Simulation summary

formula; system; method; remark; result
wurtzite-structure AlN alloyed with Sc at 50% cation-site occupancy, Sc atoms filling entire columns along c; stress-free, Al24Sc24N48 cell, single domain; r²SCAN+rVV10; functionals disagree widely; effective piezoelectric coefficient d33,f of a clamped film along c 26.02 pm/V
polar o-ZrO₂ with 3.12% of the cations replaced by Ba and 1.56% of the O sites left vacant as compensation; (001) film at -2% biaxial strain, one quasi-random Zr31BaO63 cell, single domain, axis 1 the long one and 3 along the polarization as counted from fluorite; PBEsol; "not checked against measurements; functionals disagree widely"; substrate-clamped piezoelectric constant d33,f in the out-of-plane direction -2.69 pm/V
polar o-Hf₀.₅Zr₀.₅O₂ with 3.12% of the cations replaced by Ca and 1.56% of the O sites left vacant as compensation; (111) film at -1% biaxial strain, one quasi-random Zr16Hf15CaO63 cell, single domain, axis 1 the long one and 3 along the polarization as counted from fluorite; r2SCAN; not checked against measurements; substrate-clamped piezoelectric constant d33,f in the out-of-plane direction -3.08 pm/V
wurtzite Al0.67Sc0.33N with B on 8.33% of the cation sites; (0001) film at +3% biaxial strain, one quasi-random Al28Sc16B4N48 cell, single domain; PBEsol; "the same calculation in r2SCAN+rVV10 missed its lab check; functionals disagree widely"; substrate-clamped piezoelectric constant d33,f in the out-of-plane direction 34.22 pm/V
polar o-HfO₂ with 3.12% of the cations replaced by Ca and 1.56% of the O sites left vacant as compensation; (001) film at 0% biaxial strain, one quasi-random Hf31CaO63 cell, single domain, axis 1 the long one and 3 along the polarization as counted from fluorite; r²SCAN+rVV10; not checked against measurements; substrate-clamped piezoelectric constant d33,f in the out-of-plane direction -3.26 pm/V
polar o-Hf₀.₅Zr₀.₅O₂ with 3.12% of the cations replaced by Ba and 1.56% of the O sites left vacant as compensation; (111) film at +2% biaxial strain, one quasi-random Zr16Hf15BaO63 cell, single domain, axis 1 the long one and 3 along the polarization as counted from fluorite; r²SCAN+rVV10; not checked against measurements; substrate-clamped piezoelectric constant d33,f in the out-of-plane direction -1.75 pm/V
polar o-Hf₀.₅Zr₀.₅O₂ with 12.5% of the cations replaced by Sc and 3.12% of the O sites left vacant as compensation; (001) film at +2% biaxial strain, one quasi-random Hf14Zr14Sc4O62 cell, single domain, axis 1 the long one and 3 along the polarization as counted from fluorite; r2SCAN; "not checked against measurements; the polar phase is strongly distorted"; substrate-clamped piezoelectric constant d33,f in the out-of-plane direction -4.81 pm/V
polar o-ZrO₂ with 6.25% of the cations replaced by Sr and 3.12% of the O sites left vacant as compensation; (001) film at 0% biaxial strain, one quasi-random Zr30Sr2O62 cell, single domain, axis 1 the long one and 3 along the polarization as counted from fluorite; LDA; not checked against measurements; substrate-clamped piezoelectric constant d33,f in the out-of-plane direction -5.06 pm/V